First-principles data

[HSE06] WNi2Al (space group P63/mmc): computed band gap Eg = 0.00 eV
[WC] CuSn2 (space group R-3m), with the lattice vectors of AuSn2 (remark: doubtful): mean carrier speed at the Fermi energy = 9.023 10⁵ m/s
[mBEEF] CsNaHgS2 (space group I-4m2): E_f = -0.94 eV/atom
[HSE03] NbWAu8 (space group Cmmm): DOS within ~0.2 eV of EF = 0.378 states/eV per atom
[r²SCAN] Zr5Hg (space group P4/mmm), with the lattice vectors of Zr5Zn: DOS within ~0.2 eV of EF = 1.246 states/eV per atom
[r2SCAN+D3(BJ)-ATM] Al2SeSI2 (space group P-1): average volume per atom = 31.7 A^3/atom
[PET-OMAD-S (machine-learned potential)] NaCu2VSe4 (space group P-42m), with the lattice vectors of AgCu2VSe4 (remark: without LO-TO splitting): ω_max(Γ) = 368 cm-1
[GGA-PBEsol] Rb2PbCd2S4 (space group C2/m): electron effective mass m* = 0.52 mₑ